{"compound": "α-cristobalite SiO2(101) with a single-silanol density of 4.9 nm⁻²", "system": "reaction O-H* + SnCl4 → O-SnCl3* + HCl (first ligand exchange), 1.63 nm² cell", "method": "transition-state theory on RPBE//r²SCAN+rVV10", "remark": "r2SCAN+rVV10 missed its lab check on barriers", "log10 of the reaction rate per free site (s⁻¹) from the gas phase at 1 Torr and 100 °C": -17.6, "log10 of the reaction rate per free site (s⁻¹) from the gas phase at 1 Torr and 200 °C": -13.8, "log10 of the reaction rate per free site (s⁻¹) from the gas phase at 1 Torr and 300 °C": -11.3, "log10 of the reaction rate per free site (s⁻¹) from the gas phase at 1 Torr and 400 °C": -9.5}